Simulation summary

PrNiP in P63/mmc, element: Ni | r2SCAN, with a core hole | site-averaged nickel 2p3/2 XPS binding energy calculated with a core hole: 852.45 eV | largest Ni 2p3/2 core-level shift between any two sites: 0.00 eV